MACE-MPA-0 (machine-learned potential) predicts that CoCu₂Al₂ (I4mm) has a polycrystalline shear modulus in the Voigt-Reuss-Hill approximation of 50.85 GPa, an E_VRH of 136.7 GPa, a C11 of 158.9 GPa, a C12 of 139.9 GPa, a C13 of 126.4 GPa and a C33 of 221.1 GPa. PBEsol predicts that Sn3Si3N8 (Imm2) has an incompressibility of 224 GPa. PET-MAD-S 1.6 (machine-learned potential) gives CsRb₂LaF₆ (C2/m) an incompressibility of 26 GPa. HISS predicts that the (11-20) surface of Ni2Ag2In5Bi (P3m1) (4.5 Å film) has a calculated VBM–CBM gap of 0.00 eV.